formula, symmetry, case, method, remark, result
surface Al vacancy on Al/Ru-terminated Ru2Al3(110) (Os2Al3 structure), -, "ideal, unreconstructed surface", RPBE, the same calculation in r2SCAN missed its lab check on pure metals' adatoms; its lowest form is Ru vacancy plus Ru on Al's site; this ideal face wouldn't be stable in equilibrium; uses lower magnetic states in which it wasn't relaxed, "migration energy along [-110] 0.59 eV; diffusion activation energy Q = E_f + Em along [-110], stoichiometric crystal at 300 °C 2.17 eV; migration energy in the [-110] direction referenced to the lowest metastable state on the path 0.37 eV; migration barrier perpendicular to [-110] 1.38 eV; activation energy for diffusion perpendicular to [-110] (formation + migration), stoichiometric crystal at 300 °C 2.96 eV; migration energy barrier Em across [-110] with respect to the path's lowest metastable configuration 1.17 eV"
the gas-phase dissociative electron attachment e⁻ + SiCl2(NH3) → SiCl(NH3) + Cl⁻, -, -, B2GP-PLYP-D3(BJ)//ωB97X-D3(BJ), not checked against measurements, thermochemical onset at 0 K 0.89 eV
O interstitial in an amorphous In-Zn mixed oxide (In:Zn = 1:1 by moles of metal), -, "at a site where it rests at charge 0 as a peroxide ion, with O bonded to Zn at 2.04 Å, In at 2.21 Å, Zn at 2.27 Å, and O bonded to Zn at 2.07 Å, In at 2.17 Å, Zn at 2.28 Å", DD-PBE0, "a learned potential made the glass; not checked against measurements, and a related check on crystals missed; a single hole may be bound too weakly; one site in one model", (0/−1) acceptor level below the conduction band 0.58 eV; (−1/−2) double acceptor level below the conduction band 0.96 eV; (0/−1) acceptor level above the valence band 2.03 eV; (−1/−2) double acceptor level above the valence band 1.65 eV
monoclinic InGaZnO4 (IGZO), No. 10, "Sb dopant on a Ga site (Sb_Ga), Ga and Zn ordered in rows, charge +2, atom: Zn with 5 O at 1.93 to 2.46 Å, 3.3 Å from the defect", HSE06 ΔSCF on r²SCAN geometries, "such values missed their lab check, which had only other elements", Zn 2p XPS chemical shift relative to the defect-free host 1.04 eV